formula  symmetry  case  method  remark  result
trigonal Nb8C7N  P-3m1, #164  -  SevenNet-0 (machine-learned potential)  -  V/N 11 Å3/atom
Sn3S5Se  R3  -  rSCAN  doubtful: it includes the strain energy of another functional's geometry  formation energy from the elements -0.5 eV atom⁻¹
tetragonal KAg2AsO4  I-42m, #121  -  revPBE+D3(BJ)  -  theoretical bandgap energy 0.4 eV
(001)-oriented wolframite-type manganese molybdate surface  -  5.0 Å film  LDA+U  not the ground state  largest atomic spin magnetic moment 4.526 Bohr magnetons
orthorhombic Cs2Ga2Br3Cl3  Fmm2, #42  -  hybrid DFT (HSE06)  -  theoretical bandgap energy 1.5 eV
orthorhombic Sr2Ca2SnGe  Pmn21, #31  -  revTPSS  doubtful: it includes the strain energy of another functional's geometry  mixing energy relative to SrCaSn and SrCaGe in the Pnma structure 8.740 meV atom⁻¹
(100)-oriented orthorhombic VTaSe4 surface  Cmmm, #65  8.7 Å film  WC  doubtful: it includes the strain energy of another functional's geometry  surface energy σ 0.4 J m⁻²
SiSn  P63mc  (10-10) surface, 3.7 Å film, hydrogen-capped  DFT (PBEsol)  -  theoretical smallest direct gap 1.416 eV